DFT results

Q: What does r2SCAN give for orthorhombic ScCoIr2B2 (Cmmm)?
A: The wavelength (dip in reflectance) is 470 nm and the reflectance (dip in reflectance) is 47 %.

Q: What does r2SCAN give for rhombohedral Ba3Pd2Ag (R-3c)?
A: The wavelength (dip in reflectance) is 440 nm and the reflectance (dip in reflectance) is 33 %.

Q: What does r2SCAN+rVV10 give for orthorhombic Ba2PdBi3 (Pmm2)?
A: The wavelength (dip in reflectance) is 740 nm and the reflectance (dip in reflectance) is 42 %.

Task: estimate the r2SCAN result for tetragonal NbCuGe (P4/nmm).
Answer: wavelength (dip in reflectance) 540 nm and reflectance (dip in reflectance) 48 %

Task: estimate the r2SCAN result for orthorhombic Ag4S2F (Cmcm).
Answer: wavelength (dip in reflectance) 620 nm and reflectance (dip in reflectance) 14 %

Task: estimate the r2SCAN result for orthorhombic Hf3Mo2Pd (Cmmm).
Answer: wavelength (dip in reflectance) 450 nm and reflectance (dip in reflectance) 44 %

Q: What does r2SCAN give for tetragonal Zr2Ti5Co2Pd (P4/mbm)?
A: The wavelength (dip in reflectance) is 440 nm and the reflectance (dip in reflectance) is 52 %.

Task: estimate the r2SCAN result for orthorhombic MgInGa6 (Pmm2).
Answer: wavelength (dip in reflectance) 490 nm and reflectance (dip in reflectance) 79 %

Task: estimate the r2SCAN+U result for PbCrO3 (Pm-3m).
Answer: wavelength (dip in reflectance) 390 nm and reflectance (dip in reflectance) 20 %

Q: What does r2SCAN give for ZrPt2Cu2 (C2/m)?
A: The wavelength (dip in reflectance) is 400 nm and the reflectance (dip in reflectance) is 47 %.

Q: What does r2SCAN give for trigonal U2N2S (P-3m1)?
A: The wavelength (dip in reflectance) is 480 nm and the reflectance (dip in reflectance) is 22 %.

Task: estimate the r2SCAN result for hexagonal ordered ScSe0.5S0.5 (P63/mmc).
Answer: wavelength (dip in reflectance) 390 nm and reflectance (dip in reflectance) 14 %

Q: What does r2SCAN give for LaZr4N6 (Cmcm)?
A: The wavelength (dip in reflectance) is 740 nm and the reflectance (dip in reflectance) is 11 %.

Task: estimate the r2SCAN result for CrMn2Ru (Fm-3m).
Answer: wavelength (dip in reflectance) 570 nm and reflectance (dip in reflectance) 44 %

Task: estimate the r2SCAN+rVV10 result for hexagonal Pt2SbTe2 (P63/mmc).
Answer: wavelength (dip in reflectance) 610 nm and reflectance (dip in reflectance) 51 %

Task: estimate the r2SCAN result for hexagonal ScSe (P-6m2).
Answer: wavelength (dip in reflectance) 440 nm and reflectance (dip in reflectance) 27 %

Task: estimate the r2SCAN+rVV10 result for tetragonal LaInBi2 (P4/mmm).
Answer: wavelength (dip in reflectance) 400 nm and reflectance (dip in reflectance) 48 %

Q: What does r2SCAN give for tetragonal CaY2As2 (P4/mbm)?
A: The wavelength (dip in reflectance) is 440 nm and the reflectance (dip in reflectance) is 31 %.

Q: What does r2SCAN give for BaAl2GeSi (P3m1)?
A: The wavelength (dip in reflectance) is 700 nm and the reflectance (dip in reflectance) is 39 %.

Task: estimate the r2SCAN result for BaPd2In2 (C2/m).
Answer: wavelength (dip in reflectance) 400 nm and reflectance (dip in reflectance) 36 %

Q: What does r2SCAN give for orthorhombic CaLaAgSi3 (Fmmm)?
A: The wavelength (dip in reflectance) is 650 nm and the reflectance (dip in reflectance) is 38 %.

Q: What does r2SCAN give for cubic ZrCu2Zn (F-43m)?
A: The wavelength (dip in reflectance) is 550 nm and the reflectance (dip in reflectance) is 38 %.

Task: estimate the r2SCAN+rVV10 result for orthorhombic SrCaAgTe3 (Cmcm).
Answer: wavelength (dip in reflectance) 700 nm and reflectance (dip in reflectance) 6 %

Task: estimate the r2SCAN result for MnCo (R-3m).
Answer: wavelength (dip in reflectance) 480 nm and reflectance (dip in reflectance) 52 %